Simulation summary

Compound; Theory; Free energy of solute segregation to grain boundaries [eV]; Segregation energy at the most favorable site [eV]; ΔV per solute atom [Å³]
Al dissolved in Co (hcp) at 800 K; DFT-r2SCAN; -0.147; -0.228; 2.533
Al in the Ta matrix (T = 800 K); DFT-r2SCAN; -0.696; -0.896; -2.120
Tl in the Cu matrix (T = 650 K); DFT-r2SCAN; -0.710; -1.126; 12.221
I in the Ta matrix (T = 650 K); DFT-r2SCAN; -1.242; -1.065; 3.975
Be in the Al matrix (T = 700 K); DFT-r2SCAN; -0.360; -0.645; -6.399
Si in the Pd matrix (T = 400 K); DFT-r2SCAN; -1.371; -1.744; -3.550
F in the Au matrix (T = 600 K); DFT-r2SCAN; -0.317; -0.202; -5.256
Zn dissolved in Co (hcp) at 400 K; DFT-r2SCAN; -0.058; -0.183; 2.614
W in the Ir matrix (T = 600 K); DFT-r2SCAN; -0.195; -0.282; 1.332
Y in the Ru matrix (T = 700 K); DFT-r2SCAN; -0.913; -1.715; 9.905
Si in the Co matrix (T = 700 K); DFT-r2SCAN; -0.325; -0.476; -0.064
Mo in the W matrix (T = 800 K); DFT-r2SCAN; -0.165; -0.238; -0.259
As in Co at 900 K; DFT-r2SCAN; -0.682; -0.836; 2.991
Zr in the Rh matrix (T = 550 K); DFT-r2SCAN; -0.570; -0.679; 6.257
Ni in the Al matrix (T = 500 K); DFT-r2SCAN; -0.632; -0.988; -9.049
Mn in the Ta matrix (T = 400 K); DFT-r2SCAN; -0.773; -0.768; -7.587
Pd in W at 400 K; DFT-r2SCAN; -1.419; -1.925; -0.604
Al in the Ti matrix (T = 800 K); DFT-r2SCAN; -0.152; -0.074; -2.361
Ba in the Pd matrix (T = 850 K); DFT-r2SCAN; -1.266; -1.746; 16.845
Au in hcp Co at 650 K; DFT-r2SCAN; -0.318; -0.423; 7.793
Ir in the Ta matrix (T = 550 K); DFT-r2SCAN; -0.285; -0.149; -5.739
Ru in the Ta matrix (T = 700 K); DFT-r2SCAN; -0.285; -0.154; -5.718
Ir in the Mo matrix (T = 550 K); DFT-r2SCAN; -1.272; -1.775; -1.421
C in Ir at 900 K; DFT-r2SCAN; -1.487; -1.714; 8.209
Mn in the Ru matrix (T = 600 K); DFT-r2SCAN; -0.323; -0.356; -0.352
Si in the Al matrix (T = 650 K); DFT-r2SCAN; -0.309; -0.355; -2.279
C in the W matrix (T = 700 K); DFT-r2SCAN; -2.792; -3.381; 8.382
Si in the Ta matrix (T = 650 K); DFT-r2SCAN; -1.446; -1.652; -4.976
Mg dissolved in Co (hcp) at 800 K; DFT-r2SCAN; -0.422; -0.525; 5.274
N in the Rh matrix (T = 650 K); DFT-r2SCAN; -1.047; -1.163; 8.607
Ga in the Ru matrix (T = 800 K); DFT-r2SCAN; -0.562; -0.728; 0.881
Cr in the Pt matrix (T = 900 K); DFT-r2SCAN; 0.123; -0.097; -1.821